compound & case & functional & upward displacement of the WCl after 16.14 fs [angstrom] & upward displacement of the WCl after 33.46 fs [angstrom] & upward displacement of the WCl after 52.17 fs [angstrom] & upward displacement of the WCl after 71.94 fs [angstrom] & upward displacement of the WCl after 94.35 fs [angstrom] & upward displacement of the WCl after 124.47 fs [angstrom] \\
\hline
pristine W(110) after an uptake of 3.5 Cl atoms nm⁻² & recoil ejection of WCl from the surface, WCl kicked as a unit along the outward surface normal, shared ligands included, bound by 10 W-W and 2 Cl-W bonds, W 1.91 Å below the topmost atom, 0.85 nm² supercell, T = 0 K, one 12.74 eV recoil trajectory & r2SCAN molecular dynamics & 0.530 & 1.05 & 1.57 & 2.04 & 2.50 & 3.02 \\